formula, space group, system, theory, remark, result
MoRhPt, I4mm, -, OFR2, -, density of states N(E) averaged over approximately EF ± 0.2 eV 0.787 states/eV per atom; mean magnitude of the group velocity on the Fermi surface 4.956 10⁵ m/s
4H-SnS2, P63mc, at 3 GPa, r2SCAN+D3(BJ), -, volume strain εV -7.434 %
Ag2CuAsS4, "I-4, no. 82", -, optB88-vdW, -, volume 21.5 Å3/atom
Sc2HfS4, Cmmm, -, HSE06, -, lowest ω_opt(Γ) (< 0 if imaginary) 101.2 cm⁻¹
dehydroxylated pyrophyllite (Al2Si4O11), P-1, +0.75% uniaxial strain along [010], r2SCAN+D3(BJ), -, strain energy Es 0.377 meV atom⁻¹; stress along the uniaxial loading direction (positive for tension) 1.269 GPa
B3GaN4, "P3m1, no. 156", -, LAK, doubtful: it includes the strain energy of another functional's geometry, formation energy per atom -0.74 eV/atom
Nb3Al2, "P4/mbm, no. 127", -, r2SCAN, -, elastic stiffness c33 261.0 GPa; elastic stiffness c44 124.9 GPa; Poisson's ratio from the Hill-averaged bulk and shear moduli 0.240; polycrystalline P-wave velocity 6.864 km/s; polycrystalline shear wave velocity 4.014 km/s; θD from elastic constants 514.3 K
Ni3Sn, P63/mmc, -, PBEsol, without LO-TO splitting, highest optical phonon frequency at Γ 274 cm⁻¹
RuW3O8, "Immm, no. 71", -, PBEsol, doubtful: the cell and its end members may not have kept one structure, alloy formation enthalpy from the P42/mnm parent compounds RuO2 and WO2 -56.97 meV atom⁻¹
MgPb3Se3Te, "R3m, no. 160", -, r2SCAN+SOC, -, me* 0.78 m_0
Ta5Mo3, Im-3m, -, MACE-MPA-0 (machine-learned potential), -, incompressibility 247 GPa
CaPb2SnTe4, "P4/mmm, no. 123", -2.4% biaxial strain in the (001) plane, r2SCAN, -, lowest ω_opt(Γ) (< 0 if imaginary) 26.51 cm⁻¹
CaZnSi, "C2/m, no. 12", -, PBEsol, -, formation energy per atom -0.43 eV/atom
AuBiOSe, "P4/nmm, no. 129", -, SCAN, doubtful: the gap is so narrow that the bands may be inverted, direction-averaged hole mass mh (harmonic mean) 0.268 m_0
FrRbAg2Te2, "P-3m1, no. 164", -, HSE06, -, volume 37.3 Å3/atom
Al4P2AsSb, "R3m, no. 160", +1.5% biaxial strain in the (0001) plane, r2SCAN, -, a-axis length 4.086 Å; unit cell dimension c 39.32 Å; density ρ 3.212 g/cc; average nearest-neighbor distance 2.431 Å; shortest Sb–neighbor distance in the first coordination shell 2.583 Å; longest Sb bond length in the first coordination shell 2.659 Å
SrIrCoSi2, I-4m2, -, PBEsol, -, formation energy per atom -0.73 eV/atom
CsMgAuSe2, "P2/c, no. 13", -, r2SCAN, doubtful, direction-averaged hole mass mh (harmonic mean) 0.557 m_0
MgAgZn2Se4, "I-42m, no. 121", -, r2SCAN, without LO-TO splitting, highest optical phonon frequency at Γ 288 cm⁻¹
K2TlAsCl6, "R3, no. 146", -, AK13, -, direction-averaged hole mass mh (harmonic mean) 0.546 m_0
HfZrCSe, "R3m, no. 160", -, vdW-DF-cx, -, density of states N(E) averaged over approximately EF ± 0.2 eV 0.113 states/eV per atom
TaPd6Sb, P4/mmm, -, r2SCAN+SOC, -, formation energy per atom -0.40 eV/atom
NbTiMo2Si4, "Pm, no. 6", -, HSE06, -, density of states N(E) averaged over approximately EF ± 0.2 eV 0.356 states/eV per atom
MoPt3, "Pm-3m, no. 221", on the lattice of CrPt3, PET-OMat-S (machine-learned potential), without LO-TO splitting, highest optical phonon frequency at Γ 180 cm⁻¹